Simulation summary

We ran r²SCAN on BaMgCu [I4/mmm, No. 139] and found that its states at the Fermi level is 0.81 per eV per atom.
When La3ScO6 [R-3, No. 148] is calculated with r²SCAN, the gap slope with pressure is 24.1 meV/GPa, the calculated gap slope with log volume is -3.09 eV, the calculated least direct gap slope with log volume is -3.09 eV and the hydrostatic bulk modulus is 129 GPa.